{"formula": "InB₃P₂As₂", "sg": "Amm2", "case": "P_As× defect, 72 atoms per supercell, pure elements as reference", "xc": "hybrid DFT (HSE06)", "remark": "doubtful: it includes the strain energy of another functional's geometry", "E_form [eV]": -0.44}